Calculations on CuAt (I4/m) with r2SCAN+rVV10 yield a m_h (∥ ab) of 15 m0 and a hole mass parallel to the c-axis of 0.21 m0.